| compound | case | functional | remark | result |
|---|---|---|---|---|
| (101) face of α-cristobalite (SiO2) bearing 4.9 single silanols (≡Si–OH) per square nanometre | reaction La-O-H* + AlMe3 → La-O-AlMe2* + CH4 (next cycle's ligand exchange; following O-H* + LaCp3 → O-La(C5H5)2* + CpH and then O-La(C5H5)2* + H2O → O-La(C5H5)(OH)* + CpH and then O-La(C5H5)(OH)* + H2O → O-La(OH)2* + CpH; the grafted La is bonded to two O and two OH of the surface), 1.63 nm² cell | r²SCAN+rVV10 | the starting surface has a lower form | vacuum-aligned highest occupied eigenvalue of the initial slab -7.07 eV; vacuum-aligned lowest empty level of the slab before the surface reaction -1.37 eV; outward dipole moment of the cell at the transition state relative to the unreacted surface 0.01 e Å |
| (0001) face of beta-Si3N4 carrying 6.0 NH2 and 6.0 NH groups per square nanometer | etch step (*N)2(*NH)Si(CF3) + HF(g) + H2O(g) → (*N)2SiF(CF3) + *NH2 + H2O(g) (HF breaking the Si-N back bond (to *NH), with H2O as the proton's relay), 1.50 nm² cell | r²SCAN+rVV10 | - | pre-reaction highest occupied energy level of the slab with respect to vacuum -4.63 eV; LUMO level of the slab before the etch step (E_vac = 0) -0.63 eV |